## ZrTeHI, 2D form
HSEsol results
remark: doubtful
ionization potential: 4.85 eV

## Mn6BSiGe (P-6)
SOGGA results
volume: 10.7 Å³/atom

## VMnNiGa (F-43m)
r²SCAN results
reflectance at 589 nm: 53.12 %
refractive index at 193 nm: 1.474
extinction coefficient at 193 nm: 1.923

## LuVO4, thin (001)-oriented layer, thickness ≈ 8 Å, indices referred to the ordered cell, S substituted for the outermost O
GGA-PBEsol results
ionization potential: 6.59 eV

## In3Se4, 2D form
rev-vdW-DF2 results
density of states within about 0.4 eV of the Fermi level: 0.187 states/eV per atom

## HfCoAl (P31m), neutral Hf antisite on the Al site, vs. pure elements, 27 atoms/cell
vdW-DF-cx results
remark: doubtful: it includes the strain energy of another functional's geometry
formation energy: 0.97 eV

## GaAl6P3As4 (P-1), neutral vacant As site (next to 4 Al and 2 Ga), vs. pure elements, 28 atoms/cell
rSCAN results
remark: doubtful: it includes the strain energy of another functional's geometry
formation energy: 0.44 eV

## FeRhAl2 (P4/mmm)
PBEsol+DMFT results
largest lasting moment of a d shell in the paramagnet: 0.443 μB
largest instantaneous moment of a d shell: 1.659 μB
mass enhancement of the quasiparticles: 1.498

## NaTeAsO5 (P-1)
HSE results
onset of strong absorption (10 per μm): 4.875 eV
reflectance at 589 nm: 8.329 %
refractive index at 589 nm: 1.811
extinction coefficient at 589 nm: 0.000
refractive index at 193 nm: 2.083
extinction coefficient at 193 nm: 0.560

## La3Au8In3 (C2/m), neutral In antisite on the La site (18-fold site), vs. pure elements, 28 atoms/cell
r²SCAN results
formation energy: 2.67 eV

## YbPdPb (P-62m)
GGA-PBEsol results
formation energy: -0.67 eV/atom

## AsP (C2/m)
SevenNet-0 (machine-learned potential) results
remark: doubtful: it includes the strain energy of another functional's geometry
formation energy: 0.05 eV/atom